DFT results

We ran DFT (PBEsol) on a neutral zirconium interstitial (Zrᵢ) in face-centered cubic zirconium (27 atoms per supercell, pure elements as reference) and found that its defect formation enthalpy ΔHf is 4.12 eV.
We ran PET-MAD-S 1.6 (machine-learned potential) on Y₃PdAg₂ (P4/mmm, No. 123) and found that its formation energy from the elements is -0.52 eV per atom.
We ran hybrid DFT (HSE06) on Cs₄RhO₄ (C2/m, No. 12) and found that its lattice parameter along the a axis is 10.51 Å, its unit-cell edge length b is 6.715 Å and its unit cell dimension c is 6.821 Å.
We ran r2SCAN+D3(BJ) on the (010) surface of Au3In5Sb (Imm2) (20.9 Å film) and found that its E_vac − EF is 4.22 eV.